Computed values

formula & symmetry & case & theory & remark & ¹⁷⁷Hf isotropic hyperfine parameter a$_{iso}$ [MHz] & ¹⁷⁷Hf anisotropic hyperfine parameter b (A∥ = a + 2b) [MHz] \\
\hline
ferroelectric orthorhombic hafnium oxide & - & Ti$_\text{Hf}$–Y$_\text{Hf}$, charge 0, spin 1/2, about C1 symmetry, nucleus: Hf with 7 O at 2.04 to 2.22 Å, 3.19 Å from the atom with the most spin & DD-PBE0 on HSE06 geometries & hardly checked against measurements for such a metal; a lower, rearranged state exists; the electron may be partly the host's own; the isotropic part lacks core polarization & -5.22 & -0.19 \\
HZO & Pc & C$_\text{O}$–F$_\text{O}$, polar orthorhombic phase, Hf and Zr in alternate (001) planes, charge 0, spin 1/2, on the O site with 1 Hf and 2 Zr at a mean 2.11 Å and the O site with 2 Hf and 2 Zr at a mean 2.19 Å, about C1 symmetry, nucleus: Hf with 6 O at 2.07 to 2.31 Å and 1 C at 2.26 Å, 2.26 Å from the atom with the most spin & PBEsol on HSE06 geometries & this charge is never the stable one; the isotropic part lacks core polarization & 61.7 & 11.9 \\
hafnon (hafnium silicate) & - & Ni$_\text{Hf}$ center, charge -1, spin 3/2, about Cs symmetry, nucleus: Hf with 8 O at 2.10 to 2.29 Å, 3.5 Å from the atom with the most spin, mean of 2 alike & DD-PBE0 on HSE06 geometries & hardly checked against measurements for such a metal; the isotropic part lacks core polarization & -2.61 & 0.15 \\
beta-Si3N4 & P63/m & Hf on Si's site next to P on Si's site, charge 0, spin 1/2, about C1 symmetry, nucleus: Hf with 5 N at 1.99 to 2.71 Å, part of the defect and with the most spin & DD-PBE0 on HSE06 geometries & hardly checked against measurements for such a metal; this charge is never the stable one; the orbital term is left out, and may be large; the isotropic part lacks core polarization & 54.0 & 16.6 \\